DFT results

Task: estimate the PBEsol result for Hf_Al in theta-Al2Cu (remark: not checked against measurements).
Answer: relaxation volume 4.6 Å³, slope of the formation energy with tensile biaxial strain in the (001) plane 10 meV/% and slope of the formation energy with tensile strain under uniaxial stress along [100] 3 meV/%

Q: What does r2SCAN give for Co_Mo in MoSi2 (I4/mmm) (remark: it's magnetic in only some functionals)?
A: The relaxation volume (225-site supercell) is -3.2 Å³, the distance from the defect atom to the nearest Si atom is 2.59 Å, the Bader charge of the Co defect atom is -0.03 e and the local magnetic moment of the Co defect atom along the cell's is 1.35 μB.

Q: What does DD-r2SCAN give for Ni_Si in 4H-SiC (P63mc) (minimum-energy configuration at every charge state) (remark: not checked against measurements)?
A: The relaxation volume (charge -2, Fermi level at the valence band top) is 5.0 Å³, the relaxation volume (charge -2, Fermi level at the conduction band bottom) is 4.0 Å³, the slope of the formation energy with tensile biaxial strain in the (001) plane (charge -2, Fermi level at the valence band top) is -35 meV/% and the slope of the formation energy with tensile strain under uniaxial stress along [100] (charge -2, Fermi level at the valence band top) is -14 meV/%.

Q: What does PBEsol give for Pd_Au in Au (remark: this method missed its lab check)?
A: The relaxation volume is -2.7 Å³, the slope of the formation energy with tensile biaxial strain in the (111) plane is 19 meV/% and the slope of the formation energy with tensile strain under uniaxial stress along [100] is 2 meV/%.

Task: estimate the r2SCAN result for a vacancy of Ge next to interstitial F in zinc-blende SiGe (F-43m) (an ordered alloy, in its lowest form at each charge) (remark: not checked against measurements).
Answer: relaxation volume (charge -2, Fermi level at the valence band top) -2.7 Å³, relaxation volume (charge -2, Fermi level at the conduction band bottom) 2.9 Å³, slope of the formation energy with tensile biaxial strain in the (001) plane (charge -2, Fermi level at the valence band top, minimum over orientations) 11 meV/%, slope of the formation energy with tensile biaxial strain in the (001) plane (charge -2, Fermi level at the valence band top, maximum over orientations) 22 meV/%, slope of the formation energy with tensile strain under uniaxial stress along [110] (charge -2, Fermi level at the valence band top, minimum over orientations) -31 meV/% and slope of the formation energy with tensile strain under uniaxial stress along [110] (charge -2, Fermi level at the valence band top, maximum over orientations) 53 meV/%

Q: What does r2SCAN give for Ni_Si in NiSi2 (Fm-3m)?
A: The relaxation volume (96-site supercell) is -8.0 Å³ and the Bader charge of the antisite Ni atom is -0.08 e.

Q: What does r2SCAN give for Rh_W in W (Im-3m)?
A: The relaxation volume (216-site supercell) is -1.6 Å³, the distance from the defect atom to the nearest W atom is 2.77 Å and the Bader charge of the Rh defect atom is -0.85 e.

Q: What does r2SCAN give for a nearest-neighbor F_O–Si_Hf pair in monoclinic HfO2 (P21/c) (minimum-energy configuration at every charge state) (remark: not checked against measurements)?
A: The relaxation volume (charge -1, Fermi level at the valence band top) is 9.8 Å³, the relaxation volume (charge -1, Fermi level at the conduction band bottom) is 8.9 Å³, the slope of the formation energy with tensile biaxial strain in the (001) plane (charge -1, Fermi level at the valence band top) is -96 meV/% and the slope of the formation energy with tensile strain under uniaxial stress along [100] (charge -1, Fermi level at the valence band top) is -116 meV/%.

Task: estimate the r2SCAN result for a nearest-neighbor Al_Zr–C_O pair in ZrHfO4 (Pc) (ordered phase of the alloy, minimum-energy defect configuration at each q) (remark: not checked against measurements).
Answer: relaxation volume (charge +3, Fermi level at the valence band top) 3.6 Å³, relaxation volume (charge +3, Fermi level at the conduction band bottom) 9.9 Å³, slope of the formation energy with tensile biaxial strain in the (001) plane (charge +3, Fermi level at the valence band top) -113 meV/% and slope of the formation energy with tensile strain under uniaxial stress along [100] (charge +3, Fermi level at the valence band top) -71 meV/%

Task: estimate the HSE06 result for B on Ge's site next to interstitial F in diamond-cubic Ge (Fd-3m) (in its lowest form at each charge) (remark: the pair may not be bound).
Answer: relaxation volume (charge -2, Fermi level at the valence band top) -13.9 Å³, relaxation volume (charge -2, Fermi level at the conduction band bottom) -30.3 Å³, slope of the formation energy with tensile biaxial strain in the (001) plane (charge -2, Fermi level at the valence band top, minimum over orientations) 74 meV/%, slope of the formation energy with tensile biaxial strain in the (001) plane (charge -2, Fermi level at the valence band top, maximum over orientations) 86 meV/%, slope of the formation energy with tensile strain under uniaxial stress along [110] (charge -2, Fermi level at the valence band top, minimum over orientations) 33 meV/% and slope of the formation energy with tensile strain under uniaxial stress along [110] (charge -2, Fermi level at the valence band top, maximum over orientations) 42 meV/%

Q: What does HSE06 give for C_La in A-La2O3 (minimum-energy configuration at every charge state) (remark: the same atoms are lower as another defect; not checked against measurements)?
A: The relaxation volume (charge -3, Fermi level at the valence band top) is 24.2 Å³ and the relaxation volume (charge -3, Fermi level at the conduction band bottom) is 21.7 Å³.

Task: estimate the DD-r2SCAN result for a nearest-neighbor F_O–H_i pair in beta-Ga2O3 (minimum-energy configuration at every charge state) (remark: not checked against measurements).
Answer: relaxation volume (charge 0) 6.8 Å³, slope of the formation energy with tensile biaxial strain in the (001) plane (charge 0) -42 meV/% and slope of the formation energy with tensile strain under uniaxial stress along [100] (charge 0) -32 meV/%